According to r2SCAN+SOC, ZrRhGa (space group Pnma) has a ΔEf of -0.88 eV atom⁻¹.
At the WC level, Hf3C2Sb (space group P63/mmc) shows a calculated band gap of 0.00 eV.
According to MS0, NbAl8 (space group I4/mmm) has an average DOS within approximately ±0.2 eV of the Fermi level of 0.553 states/eV per atom.
At the LAK level, Lu5N3O3 (space group Pmm2) (remark: doubtful: it includes the strain energy of another functional's geometry) shows a ΔEf of -2.46 eV atom⁻¹.
At the DFT (LDA) level, BaYMn4P4 (space group P4/mmm) (at 3 GPa) shows a net magnetic moment μ of 0.14 μB per atom.
At the MACE-MPA-0 (machine-learned potential) level, Ca2LaYGa4Si4 (space group C2/m) shows a Hill-averaged shear modulus GH of 41.99 GPa, an E_Hill of 103.3 GPa, a Poisson's ratio from the Hill-averaged bulk and shear moduli of 0.230, a longitudinal wave speed cL in a polycrystal of 5.167 km s⁻¹, an aggregate shear-wave velocity VS of 3.062 km s⁻¹ and an elastic-constant Debye temperature TD of 362.5 K.
According to GFN1-xTB (tight binding), Ge3C4 (space group C2/m) has a hole effective mass (harmonic mean over directions) of 0.311 m_e.
At the DFT (r2SCAN) level, Si (silicon) (space group C2/m) (remark: without LO-TO splitting) shows a highest Γ-point phonon frequency of 543 cm⁻¹. In the lab, Si (Fd-3m) shows a highest zone-centre phonon of 520 cm⁻¹ (Raman scattering).
According to LC-ωPBE, Zr2RuNiBi2 (space group I-42d) has a bulk modulus B0 of 158 GPa.
According to DFT (r2SCAN), HgPbS (space group P3m1) has a median optical transition energy E_med of 3.039 eV.
At the DFT-PBEsol level, Sr2Pd2Ag (space group C2/c) shows a bulk modulus B0 of 58 GPa.
At the rVV10 level, C10H8N2 (space group P21/c) (at 1.5 GPa) shows a me* of 3.88 m_e.